Simulation summary

Within DFT-r2SCAN, AlBN$_2$ (space group P$\bar{4}$m2) is found to have a lattice constant a of 2.801 Å and a lattice constant c of 4.112 Å.